Computed values

Formula, Space group, Case, Method, Remark, Highest Γ-point phonon frequency [cm⁻¹]
CdCo2P2 (cadmium cobalt phosphide), I4/mmm, -, HSE06 hybrid DFT, without LO-TO splitting, 519
MgPd5 intermetallic, Cmmm, -, HISS, without LO-TO splitting, 251
Cu2SnSiO6, Pmm2, -, PET-OMat-S (machine-learned potential), not the ground state; without LO-TO splitting, 893
Mg5ZnO6, R32, +0.5% biaxial strain in the (0001) plane, DFT (PBEsol), without LO-TO splitting, 545
Ba2ZnGa intermetallic, P4/mmm, -, HSE06 hybrid DFT, without LO-TO splitting, 102
PdAg2, P-3m1, on the lattice of PdZn2, DFT (PBEsol), without LO-TO splitting, 267
RbAlPH, P6_3mc, -, DFT-LDA, without LO-TO splitting, 1684
InGa5Bi6 intermetallic, P3m1, biaxially strained by -3% in the (0001) plane, PET-OMAD-S (machine-learned potential), without LO-TO splitting, 181